DFT results

Formula, Case, Theory, Remark, Result
interstitial O in amorphous In-Ga-Zn oxide (In:Ga:Zn = 2:1:3), "charge -2, as an oxide ion, with O bonded to Ga at 1.94 Å, Zn at 2.02 Å, Ga at 2.13 Å, In at 2.13 Å", DFT-r2SCAN, a learned potential made the glass, highest harmonic wavenumber of the defect with the host atoms frozen 560 cm^-1; AIM charge q(O) of that atom -1.33 e
chlorine substituting for oxygen in amorphous indium gallium zinc oxide (In:Ga:Zn = 10:1:1), "charge +1, as a chloride ion, with Cl bonded to Ga at 2.27 Å, Zn at 2.45 Å", DFT-r2SCAN, a learned potential made the glass, highest harmonic wavenumber of the defect with the host atoms frozen 292 cm^-1; AIM charge q(Cl) of that atom -0.64 e
fluorine substituting for oxygen in amorphous indium gallium zinc oxide (In:Ga:Zn = 2:3:1), "charge +1, as a fluoride ion, with F bonded to Zn at 2.02 Å, Zn at 2.03 Å, Ga at 2.14 Å, In at 2.57 Å", DFT-r2SCAN, a learned potential made the glass; a lower form of another sort isn't counted, highest harmonic wavenumber of the defect with the host atoms frozen 372 cm^-1; AIM charge q(F) of that atom -0.80 e
F on O's site in amorphous Ga-Zn oxide (Ga:Zn = 5:1), "charge +1, as a fluoride ion, with F bonded to Ga at 1.97 Å, Zn at 2.11 Å", DFT-r2SCAN, a learned potential made the glass, highest harmonic wavenumber of the defect with the host atoms frozen 416 cm^-1; AIM charge q(F) of that atom -0.81 e